Simulation summary

Within PBE, LiPdGa2 (Fm-3m) is found to have a DOS within ~0.2 eV of E_F of 0.260 states/eV per atom and an average electron speed at the Fermi level of 10.06 10⁵ m/s.